- rhombohedral VB3 [#166]: PBEsol density of electronic states g(E) within roughly 0.4 eV on either side of the Fermi level 0.211 states/eV per atom